DFT results

Calculations on CH3NC(CH3)NCH2 on Co(0001) with r2SCAN+rVV10//rev-vdW-DF2 (remark: the same calculation in rev-vdW-DF2 missed its lab check on binding energies) yield a ΔG_ads (harmonic approximation, 200 °C, 10 Pa) of -1.19 eV, a ΔG_ads (harmonic approximation, 300 °C, 10 Pa) of -0.90 eV and a ΔG_ads (harmonic approximation, 400 °C, 10 Pa) of -0.61 eV.

With rev-vdW-DF2, we obtain for SiHI3 on Ni-terminated δ-Ni2Si(100), indexed with b < a < c (remark: this method missed its lab check on binding energies; some starts fell apart, so it may be short-lived) a ΔG_ads (harmonic approximation, 200 °C, 10 Pa) of -1.11 eV, a ΔG_ads (harmonic approximation, 300 °C, 10 Pa) of -0.85 eV and a ΔG_ads (harmonic approximation, 400 °C, 10 Pa) of -0.58 eV.

Calculations on cyclo-C(CH2CH3)CH2CH2CH2CH_ads at the Ir(111) surface with rev-vdW-DF2 (remark: this method missed its lab check on binding energies) yield a ΔG_ads (harmonic approximation, 200 °C, 10 Pa) of -0.10 eV, a ΔG_ads (harmonic approximation, 300 °C, 10 Pa) of 0.20 eV and a ΔG_ads (harmonic approximation, 400 °C, 10 Pa) of 0.49 eV.

With r2SCAN+rVV10//rev-vdW-DF2, we obtain for SiClI3 adsorbed on Si-terminated C54-TiSi2(111) (remark: the same calculation in rev-vdW-DF2 missed its lab check on binding energies) a ΔG_ads (harmonic approximation, 200 °C, 10 Pa) of 0.67 eV, a ΔG_ads (harmonic approximation, 300 °C, 10 Pa) of 0.93 eV and a ΔG_ads (harmonic approximation, 400 °C, 10 Pa) of 1.20 eV.

With optB88-vdW//rev-vdW-DF2, we obtain for CH3C(CH2)OH surface species on a CoSi2(111) slab with silicon termination (remark: the same calculation in rev-vdW-DF2 missed its lab check on binding energies) a ΔG_ads (harmonic approximation, 200 °C, 10 Pa) of 0.42 eV, a ΔG_ads (harmonic approximation, 300 °C, 10 Pa) of 0.66 eV and a ΔG_ads (harmonic approximation, 400 °C, 10 Pa) of 0.91 eV.

With rev-vdW-DF2, we obtain for CH2CHCCH adsorbed on Si-terminated PtSi(011) (axes b < a < c) (remark: this method missed its lab check on binding energies) a ΔG_ads (harmonic approximation, 200 °C, 10 Pa) of -1.42 eV, a ΔG_ads (harmonic approximation, 300 °C, 10 Pa) of -1.13 eV and a ΔG_ads (harmonic approximation, 400 °C, 10 Pa) of -0.84 eV.

With rev-vdW-DF2, we obtain for SiCl2F2 surface species on a Mo5Si3(110) slab with silicon termination (remark: this method missed its lab check on binding energies) a ΔG_ads (harmonic approximation, 200 °C, 10 Pa) of 0.86 eV, a ΔG_ads (harmonic approximation, 300 °C, 10 Pa) of 1.10 eV and a ΔG_ads (harmonic approximation, 400 °C, 10 Pa) of 1.33 eV.

With RPBE//rev-vdW-DF2, we obtain for O2 on Ni(111) (remark: the same calculation in rev-vdW-DF2 missed its lab check on binding energies) a ΔG_ads (harmonic approximation, 200 °C, 10 Pa) of 0.30 eV, a ΔG_ads (harmonic approximation, 300 °C, 10 Pa) of 0.54 eV and a ΔG_ads (harmonic approximation, 400 °C, 10 Pa) of 0.79 eV.

With optB88-vdW//rev-vdW-DF2, we obtain for AlH2Cl adsorbed on Al/Sc-terminated Al3Sc(111) (remark: the same calculation in rev-vdW-DF2 missed its lab check on binding energies; some starts fell apart, so it may be short-lived) a ΔG_ads (harmonic approximation, 200 °C, 10 Pa) of -0.44 eV, a ΔG_ads (harmonic approximation, 300 °C, 10 Pa) of -0.19 eV and a ΔG_ads (harmonic approximation, 400 °C, 10 Pa) of 0.06 eV.

With optB88-vdW//rev-vdW-DF2, we obtain for SiBr4 on the Mo/Si-terminated (110) surface of tetragonal MoSi2 (remark: the same calculation in rev-vdW-DF2 missed its lab check on binding energies) a ΔG_ads (harmonic approximation, 200 °C, 10 Pa) of -1.31 eV, a ΔG_ads (harmonic approximation, 300 °C, 10 Pa) of -1.06 eV and a ΔG_ads (harmonic approximation, 400 °C, 10 Pa) of -0.82 eV.

With r2SCAN+rVV10//rev-vdW-DF2, we obtain for SiI3OCH(CH2N(CH3)2)(CH3) adsorbed on Ni/Si-terminated NiSi(111) (remark: the same calculation in rev-vdW-DF2 missed its lab check on binding energies) a ΔG_ads (harmonic approximation, 200 °C, 10 Pa) of -0.35 eV, a ΔG_ads (harmonic approximation, 300 °C, 10 Pa) of -0.03 eV and a ΔG_ads (harmonic approximation, 400 °C, 10 Pa) of 0.29 eV.

With r2SCAN+rVV10//rev-vdW-DF2, we obtain for NO adsorbed on Si-terminated IrSi(011) (axes b < a < c) (remark: the same calculation in rev-vdW-DF2 missed its lab check on binding energies) a ΔG_ads (harmonic approximation, 200 °C, 10 Pa) of -0.23 eV, a ΔG_ads (harmonic approximation, 300 °C, 10 Pa) of 0.03 eV and a ΔG_ads (harmonic approximation, 400 °C, 10 Pa) of 0.29 eV.